Computed values

Within r²SCAN, LaMgRu2Ge2 (P4mm) (remark: metallic, and in good metals electrons carry most of the heat) is found to have a carrier thermal conductivity at 300 K according to the Wiedemann–Franz law of 12 W m-1 K-1, a B/G ratio of 2.01, a longitudinal speed of sound of 4.65 km/s, a vt of 2.55 km/s, an average acoustic velocity of 2.84 km/s, a Debye temperature (ΘD) of 312 K and a minimum lattice thermal conductivity of 0.74 W m-1 K-1. Within r²SCAN, LuPtSn (P-62m) (remark: metallic, and in good metals electrons carry most of the heat) is found to have a carrier thermal conductivity at 300 K according to the Wiedemann–Franz law of 24 W m-1 K-1, a B/G ratio of 2.05, a longitudinal speed of sound of 4.00 km/s, a vt of 2.18 km/s, an average acoustic velocity of 2.43 km/s, a Debye temperature (ΘD) of 263 K and a minimum lattice thermal conductivity of 0.61 W m-1 K-1. Within r²SCAN, Y2IrSi (Amm2) (remark: metallic, and in good metals electrons carry most of the heat) is found to have a carrier thermal conductivity at 300 K according to the Wiedemann–Franz law of 11 W m-1 K-1, a B/G ratio of 3.11, a longitudinal speed of sound of 4.33 km/s, a vt of 2.06 km/s, an average acoustic velocity of 2.31 km/s, a Debye temperature (ΘD) of 246 K and a minimum lattice thermal conductivity of 0.60 W m-1 K-1. Within r²SCAN, Ca2Pd3Au (R-3m) (remark: metallic, and in good metals electrons carry most of the heat) is found to have a carrier thermal conductivity at 300 K according to the Wiedemann–Franz law of 59 W m-1 K-1, a B/G ratio of 2.51, a longitudinal speed of sound of 4.30 km/s, a vt of 2.19 km/s, an average acoustic velocity of 2.46 km/s, a Debye temperature (ΘD) of 273 K and a minimum lattice thermal conductivity of 0.67 W m-1 K-1. MgZnSn (P63mc) was studied in r²SCAN (remark: metallic, and in good metals electrons carry most of the heat), where its carrier thermal conductivity at 300 K according to the Wiedemann–Franz law equals 25 W m-1 K-1, its B/G ratio equals 2.67, its longitudinal speed of sound equals 3.94 km/s, its vt equals 1.97 km/s, its average acoustic velocity equals 2.21 km/s, its Debye temperature (ΘD) equals 238 K and its minimum lattice thermal conductivity equals 0.57 W m-1 K-1. Within r²SCAN, LaYCu2 (Amm2) (remark: metallic, and in good metals electrons carry most of the heat) is found to have a carrier thermal conductivity at 300 K according to the Wiedemann–Franz law of 11 W m-1 K-1, a B/G ratio of 4.30, a longitudinal speed of sound of 3.50 km/s, a vt of 1.48 km/s, an average acoustic velocity of 1.67 km/s, a Debye temperature (ΘD) of 174 K and a minimum lattice thermal conductivity of 0.44 W m-1 K-1. Within r²SCAN, Zr4N5 (C2/m) (remark: metallic, and in good metals electrons carry most of the heat) is found to have a carrier thermal conductivity at 300 K according to the Wiedemann–Franz law of 8.3 W m-1 K-1, a B/G ratio of 1.75, a longitudinal speed of sound of 7.93 km/s, a vt of 4.52 km/s, an average acoustic velocity of 5.02 km/s, a Debye temperature (ΘD) of 632 K and a minimum lattice thermal conductivity of 1.7 W m-1 K-1. ZrNi2P2 (P-3m1) was studied in r²SCAN (remark: metallic, and in good metals electrons carry most of the heat), where its carrier thermal conductivity at 300 K according to the Wiedemann–Franz law equals 38 W m-1 K-1, its B/G ratio equals 2.15, its longitudinal speed of sound equals 6.61 km/s, its vt equals 3.55 km/s, its average acoustic velocity equals 3.96 km/s, its Debye temperature (ΘD) equals 486 K and its minimum lattice thermal conductivity equals 1.3 W m-1 K-1. Within r²SCAN, CaYGe2 (Amm2) (remark: metallic, and in good metals electrons carry most of the heat) is found to have a carrier thermal conductivity at 300 K according to the Wiedemann–Franz law of 15 W m-1 K-1, a B/G ratio of 1.37, a longitudinal speed of sound of 5.26 km/s, a vt of 3.20 km/s, an average acoustic velocity of 3.53 km/s, a Debye temperature (ΘD) of 368 K and a minimum lattice thermal conductivity of 0.79 W m-1 K-1. Within r²SCAN, SrPd5Ge2 (Immm) (remark: metallic, and in good metals electrons carry most of the heat) is found to have a carrier thermal conductivity at 300 K according to the Wiedemann–Franz law of 32 W m-1 K-1, a B/G ratio of 2.62, a longitudinal speed of sound of 4.37 km/s, a vt of 2.20 km/s, an average acoustic velocity of 2.47 km/s, a Debye temperature (ΘD) of 281 K and a minimum lattice thermal conductivity of 0.71 W m-1 K-1. Sc6Sn2O (P-3m1) was studied in r²SCAN (remark: metallic, and in good metals electrons carry most of the heat), where its carrier thermal conductivity at 300 K according to the Wiedemann–Franz law equals 10 W m-1 K-1, its B/G ratio equals 1.73, its longitudinal speed of sound equals 5.58 km/s, its vt equals 3.19 km/s, its average acoustic velocity equals 3.54 km/s, its Debye temperature (ΘD) equals 389 K and its minimum lattice thermal conductivity equals 0.91 W m-1 K-1. Within r²SCAN, ScZr5N6 (C2/m) (remark: metallic, and in good metals electrons carry most of the heat) is found to have a carrier thermal conductivity at 300 K according to the Wiedemann–Franz law of 40 W m-1 K-1, a B/G ratio of 1.57, a longitudinal speed of sound of 8.34 km/s, a vt of 4.89 km/s, an average acoustic velocity of 5.43 km/s, a Debye temperature (ΘD) of 707 K and a minimum lattice thermal conductivity of 1.9 W m-1 K-1. ordered Hf0.5Zr0.25Ti0.25N (P2/m) was studied in r²SCAN (remark: metallic, and in good metals electrons carry most of the heat), where its carrier thermal conductivity at 300 K according to the Wiedemann–Franz law equals 32 W m-1 K-1, its B/G ratio equals 1.60, its longitudinal speed of sound equals 6.97 km/s, its vt equals 4.07 km/s, its average acoustic velocity equals 4.52 km/s, its Debye temperature (ΘD) equals 600 K and its minimum lattice thermal conductivity equals 1.7 W m-1 K-1. Within r²SCAN, Ti10Si3As3 (P-62m) (remark: metallic, and in good metals electrons carry most of the heat) is found to have a carrier thermal conductivity at 300 K according to the Wiedemann–Franz law of 10 W m-1 K-1, a B/G ratio of 1.93, a longitudinal speed of sound of 6.76 km/s, a vt of 3.74 km/s, an average acoustic velocity of 4.17 km/s, a Debye temperature (ΘD) of 497 K and a minimum lattice thermal conductivity of 1.3 W m-1 K-1. Within r²SCAN, Sc2Pt (Pnma) (remark: metallic, and in good metals electrons carry most of the heat) is found to have a carrier thermal conductivity at 300 K according to the Wiedemann–Franz law of 6.4 W m-1 K-1, a B/G ratio of 3.38, a longitudinal speed of sound of 4.18 km/s, a vt of 1.92 km/s, an average acoustic velocity of 2.17 km/s, a Debye temperature (ΘD) of 236 K and a minimum lattice thermal conductivity of 0.60 W m-1 K-1. Ti3B4 (Immm) was studied in r²SCAN (remark: metallic, and in good metals electrons carry most of the heat), where its carrier thermal conductivity at 300 K according to the Wiedemann–Franz law equals 56 W m-1 K-1, its B/G ratio equals 1.03, its longitudinal speed of sound equals 10.8 km/s, its vt equals 7.03 km/s, its average acoustic velocity equals 7.71 km/s, its Debye temperature (ΘD) equals 1077 K and its minimum lattice thermal conductivity equals 3.0 W m-1 K-1. Within r²SCAN, GaTi4N3 (P63/mmc) (remark: metallic, and in good metals electrons carry most of the heat) is found to have a carrier thermal conductivity at 300 K according to the Wiedemann–Franz law of 15 W m-1 K-1, a B/G ratio of 1.37, a longitudinal speed of sound of 8.71 km/s, a vt of 5.29 km/s, an average acoustic velocity of 5.85 km/s, a Debye temperature (ΘD) of 779 K and a minimum lattice thermal conductivity of 2.2 W m-1 K-1. BaNiSnGe2 (I4mm) was studied in r²SCAN (remark: metallic, and in good metals electrons carry most of the heat), where its carrier thermal conductivity at 300 K according to the Wiedemann–Franz law equals 40 W m-1 K-1, its B/G ratio equals 1.76, its longitudinal speed of sound equals 4.23 km/s, its vt equals 2.41 km/s, its average acoustic velocity equals 2.68 km/s, its Debye temperature (ΘD) equals 284 K and its minimum lattice thermal conductivity equals 0.64 W m-1 K-1. Within r²SCAN, Li15Pd4 (I-43d) (remark: metallic, and in good metals electrons carry most of the heat) is found to have a carrier thermal conductivity at 300 K according to the Wiedemann–Franz law of 24 W m-1 K-1, a B/G ratio of 2.22, a longitudinal speed of sound of 4.05 km/s, a vt of 2.15 km/s, an average acoustic velocity of 2.40 km/s, a Debye temperature (ΘD) of 286 K and a minimum lattice thermal conductivity of 0.74 W m-1 K-1. Within r²SCAN, Ta5Ru (P4/mmm) (remark: metallic, and in good metals electrons carry most of the heat) is found to have a carrier thermal conductivity at 300 K according to the Wiedemann–Franz law of 53 W m-1 K-1, a B/G ratio of 2.64, a longitudinal speed of sound of 4.58 km/s, a vt of 2.30 km/s, an average acoustic velocity of 2.58 km/s, a Debye temperature (ΘD) of 297 K and a minimum lattice thermal conductivity of 0.77 W m-1 K-1. ordered TiGa0.2Al0.8 (P4/mmm) was studied in r²SCAN (remark: metallic, and in good metals electrons carry most of the heat), where its carrier thermal conductivity at 300 K according to the Wiedemann–Franz law equals 42 W m-1 K-1, its B/G ratio equals 1.55, its longitudinal speed of sound equals 7.26 km/s, its vt equals 4.28 km/s, its average acoustic velocity equals 4.74 km/s, its Debye temperature (ΘD) equals 561 K and its minimum lattice thermal conductivity equals 1.4 W m-1 K-1. Within r²SCAN, Ni6Zn2C (Fm-3m) (remark: metallic, and in good metals electrons carry most of the heat) is found to have a carrier thermal conductivity at 300 K according to the Wiedemann–Franz law of 52 W m-1 K-1, a B/G ratio of 2.48, a longitudinal speed of sound of 6.04 km/s, a vt of 3.09 km/s, an average acoustic velocity of 3.46 km/s, a Debye temperature (ΘD) of 471 K and a minimum lattice thermal conductivity of 1.4 W m-1 K-1. Within r²SCAN, HfNbC2 (R-3m) (remark: metallic, and in good metals electrons carry most of the heat) is found to have a carrier thermal conductivity at 300 K according to the Wiedemann–Franz law of 34 W m-1 K-1, a B/G ratio of 1.35, a longitudinal speed of sound of 7.33 km/s, a vt of 4.48 km/s, an average acoustic velocity of 4.94 km/s, a Debye temperature (ΘD) of 646 K and a minimum lattice thermal conductivity of 1.7 W m-1 K-1. Ca2Pd2Ge (Fdd2) was studied in r²SCAN (remark: metallic, and in good metals electrons carry most of the heat), where its carrier thermal conductivity at 300 K according to the Wiedemann–Franz law equals 9.9 W m-1 K-1, its B/G ratio equals 2.51, its longitudinal speed of sound equals 4.21 km/s, its vt equals 2.14 km/s, its average acoustic velocity equals 2.40 km/s, its Debye temperature (ΘD) equals 258 K and its minimum lattice thermal conductivity equals 0.61 W m-1 K-1. Within r²SCAN, Y3RhIn2Al3 (P-62m) (remark: metallic, and in good metals electrons carry most of the heat) is found to have a carrier thermal conductivity at 300 K according to the Wiedemann–Franz law of 29 W m-1 K-1, a B/G ratio of 1.46, a longitudinal speed of sound of 5.28 km/s, a vt of 3.16 km/s, an average acoustic velocity of 3.49 km/s, a Debye temperature (ΘD) of 372 K and a minimum lattice thermal conductivity of 0.83 W m-1 K-1. LaNi2Ga (R-3m) was studied in r²SCAN (remark: metallic, and in good metals electrons carry most of the heat), where its carrier thermal conductivity at 300 K according to the Wiedemann–Franz law equals 30 W m-1 K-1, its B/G ratio equals 2.94, its longitudinal speed of sound equals 4.25 km/s, its vt equals 2.06 km/s, its average acoustic velocity equals 2.31 km/s, its Debye temperature (ΘD) equals 262 K and its minimum lattice thermal conductivity equals 0.67 W m-1 K-1. Within r²SCAN, Sc4SiTe3 (P2/c) (remark: metallic, and in good metals electrons carry most of the heat) is found to have a carrier thermal conductivity at 300 K according to the Wiedemann–Franz law of 21 W m-1 K-1, a B/G ratio of 1.64, a longitudinal speed of sound of 4.91 km/s, a vt of 2.85 km/s, an average acoustic velocity of 3.16 km/s, a Debye temperature (ΘD) of 324 K and a minimum lattice thermal conductivity of 0.70 W m-1 K-1. NbW2Si6 (C222) was studied in r²SCAN (remark: metallic, and in good metals electrons carry most of the heat), where its carrier thermal conductivity at 300 K according to the Wiedemann–Franz law equals 20 W m-1 K-1, its B/G ratio equals 1.30, its longitudinal speed of sound equals 7.23 km/s, its vt equals 4.45 km/s, its average acoustic velocity equals 4.91 km/s, its Debye temperature (ΘD) equals 611 K and its minimum lattice thermal conductivity equals 1.6 W m-1 K-1. V6IrAl (Pm-3) was studied in r²SCAN (remark: metallic, and in good metals electrons carry most of the heat), where its carrier thermal conductivity at 300 K according to the Wiedemann–Franz law equals 11 W m-1 K-1, its B/G ratio equals 2.18, its longitudinal speed of sound equals 6.55 km/s, its vt equals 3.49 km/s, its average acoustic velocity equals 3.90 km/s, its Debye temperature (ΘD) equals 488 K and its minimum lattice thermal conductivity equals 1.3 W m-1 K-1. Within r²SCAN, VAu2 (Immm) (remark: metallic, and in good metals electrons carry most of the heat) is found to have a κe at 300 K (Wiedemann–Franz, PBEsol) of 18 W m-1 K-1, a B/G ratio of 3.30, a longitudinal speed of sound of 3.67 km/s, a vt of 1.71 km/s, an average acoustic velocity of 1.92 km/s, a Debye temperature (ΘD) of 224 K and a minimum lattice thermal conductivity of 0.60 W m-1 K-1. Within r²SCAN, BaZnGa (C2/m) (remark: metallic, and in good metals electrons carry most of the heat) is found to have a κe at 300 K (Wiedemann–Franz, PBEsol) of 8.3 W m-1 K-1, a B/G ratio of 2.02, a longitudinal speed of sound of 3.10 km/s, a vt of 1.69 km/s, an average acoustic velocity of 1.89 km/s, a Debye temperature (ΘD) of 187 K and a minimum lattice thermal conductivity of 0.40 W m-1 K-1. AsTe (Fm-3m) was studied in r²SCAN+rVV10 (remark: metallic, and in good metals electrons carry most of the heat), where its Wiedemann-Franz electronic thermal conductivity κel at 300 K in PBEsol with spin-orbit coupling equals 67 W m-1 K-1, its B/G ratio equals 3.09, its longitudinal speed of sound equals 3.91 km/s, its vt equals 1.86 km/s, its average acoustic velocity equals 2.09 km/s, its Debye temperature (ΘD) equals 212 K and its minimum lattice thermal conductivity equals 0.49 W m-1 K-1.